Crystal  Method  Remark  Q (formation + migration) [eV]
S diffusion in fcc Cu (bulk)  DFT-PBEsol  the same calculation in r2SCAN missed its lab check  1.61